DFT results

formula, symmetry, system, functional, remark, result
Zr2Ni2Sn, P42/mnm, "(101) surface, no spin", DFT-r2SCAN, -, surface energy 1.68 J m⁻²
ScTaS, P4/nmm, -, DFT-r2SCAN, -, V/N 18.2 Å3/atom
Na3La(O2)3 (210), P213, -, DFT-r2SCAN, -, surface energy 0.63 J m⁻²
ScTi2N, Cmmm, -, DFT-r2SCAN, -, net magnetization 0.00 μB/atom
BiGa2O3F3, P31m, -, r²SCAN+rVV10, -, V/N 12.8 Å3/atom
Ag2AlBO4, I-4, -, DFT-r2SCAN, -, net magnetization 0.00 μB/atom
LaNi7Pt24, Pm-3m, -, DFT-r2SCAN, -, enthalpy of formation -0.14 eV/atom
Li3NdOSe2, P4/nmm, -, r²SCAN+rVV10, -, density ρ 4.55 g/cm^3
Pb2Ta2O7, Cmmm, -, r²SCAN+rVV10, -, V/N 12.8 Å3/atom
CsCa2Nb3O10, P21/c, -, DFT-r2SCAN, -, V/N 14.3 Å3/atom
Ba7Bi3 (103), I4/mmm, -, r²SCAN+rVV10, -, work function φ 2.37 eV
Fe10Pt17Al3, C2, -, DFT-r2SCAN, -, shear modulus μ 76 GPa; modulus of elasticity 204 GPa
Cu15Sb4BTe20, I-4, -, DFT-r2SCAN, -, r2SCAN-calculated adsorption energy E_ads for H2O -0.34 eV
PbZn2O4, P4122, -, r²SCAN+U, -, V/N 12.2 Å3/atom
ordered Hf0.75Ti0.25C, R-3m, -, DFT-r2SCAN, -, B0 246 GPa
PrGeBO5, P31, -, DFT-r2SCAN, 4f moments left out, net magnetization 0.00 μB/atom